Q: What does r2SCAN meta-GGA give for the monoclinic CaLaNb2O3N3 (010) surface (Pm, no. 6)?
A: The surface energy is 1.32 J/m2.

Task: estimate the r2SCAN meta-GGA result for tetragonal CaSnBi2 (I-42d, no. 122).
Answer: density 5.86 g/cm³ and energy above competing phases 224 meV/atom

Q: What does GW (G0W0 from r²SCAN) give for orthorhombic SiC (Pbca, no. 61)?
A: The theoretical band gap is 3.86 eV.
In the lab, SiC (4H, P63mc) shows a band gap of 3.26 eV (below 5 K).

Q: What does r2SCAN meta-GGA give for orthorhombic KInAs4 (Fdd2, no. 43)?
A: The formation energy is -0.28 eV/atom.